Calculated properties

An interstitial hydrogen atom in CoRh2 (space group #71) was studied in DFT-r2SCAN (remark: in a cell of 15 atoms), where its E_bind (single H interstitial) equals -0.14 eV and its partial atomic volume of a single added H atom equals 2.0 Å³. Within DFT-r2SCAN, Ti3AlB4 (space group #194) is found to have a rigidity modulus of 177 GPa and a Young's modulus of 406 GPa.